DFT results

A surface Cu atom (bonded to 9 Cu, and to O of the adsorbate; 0.1 Å above the adsorbate-free surface's top heavy atom; one of 3 alike) beside the adsorbed product of the step MoO2Cl2 → MoOCl2* + O* on bare Cu(111) (coverage 1.14 per nm²) was studied in r2SCAN+rVV10 (remark: not fully relaxed in its magnetic state; the product may have lower forms), where its shortest bond length Cu-Cu equals 2.47 Å, its longest bond length Cu-Cu equals 2.66 Å and its bond length Cu-O (to the adsorbate) equals 1.87 Å.